Simulation summary

orthorhombic PtIrFeV in Pmmm; r²SCAN; interband ε2 (0.5 eV): 40; interband ε2 (0.75 eV): 36; interband ε2 (1 eV): 34; interband ε2 (1.25 eV): 30; interband ε2 (1.5 eV): 36; interband ε2 (2 eV): 46
LiCo5S8 in F-43m; r²SCAN; colour CIELAB (L*): 67; colour CIELAB (a*): 0.00; colour CIELAB (b*): -3; colour CIELAB (C*): 3